crystal; space group; system; method; remark; surface energy γ [J/m2]
Co2NiSi6 (11-20) surface; P-3m1, #164; 7.5 Å film; DFT-PBE; doubtful: it includes the strain energy of another functional's geometry; 1.6
CdHgSeTe; R3m; (11-20) surface, 4.5 Å film; DFT-r2SCAN; doubtful: it includes the strain energy of another functional's geometry; 0.2
IrPd (1 1 0) surface; P4/mmm, #123; 3.9 Å film; MACE-MPA-0 (machine-learned potential); -; 1.9
Zr2OsCu (1 1 0) surface; P4/mmm, #123; 6.9 Å film; PET-OMAD-S (machine-learned potential); -; 1.7
NiAs-type PtSn (10-10) surface; -; 14.3 Å film; DFT-PBEsol; -; 1.1
ferroelectric lithium niobate (11-20) surface; -; 10.4 Å film; DFT-PBEsol; doubtful: it includes the strain energy of another functional's geometry; 1.1
NiAs-type SnCu (10-10) surface; -; 10.6 Å film; DFT (LDA); -; 1.1
Sc3InN4 (11-20) surface; R-3m, #166; 6.5 Å film; optB88-vdW; doubtful: it includes the strain energy of another functional's geometry; 2.4